{"formula": "Ag2CuInSe4", "sg": "I-42m", "case": "(100) surface, 3.6 Å film", "xc": "HSE06", "calculated direct band gap [eV]": 0.987}
{"formula": "orthorhombic MoSeTe", "sg": "Imm2", "case": "two-dimensional structure, 1 layer", "xc": "HISS", "calculated direct band gap [eV]": 1.654}